[r²SCAN+rVV10] Ca4Ni4Al in C2/m, No. 12, +0.75% biaxial strain in the (010) plane: calculated band gap = 0.00 eV
[r²SCAN+rVV10] Ba6MgAu in I4/mmm, No. 139: volume = 48.8 Å³ per atom
[r2SCAN meta-GGA] Mn4Ru8SbAs3 in Pm-3m, -2.25% uniaxial strain along [001], other dimensions held: density of states within about 0.4 eV of the Fermi level = 0.504 states/eV per atom, spin polarisation near the Fermi level = 89.20 %, largest spin moment on one atom = 3.694 μB, energy relative to the unstrained cell = 8.371 meV/atom, uniaxial stress, positive in tension = -8.627 GPa
[rVV10] Mn2Ir4TlAl in P4/mmm, No. 123 (remark: not the ground state): net magnetic moment = 0.78 μB per atom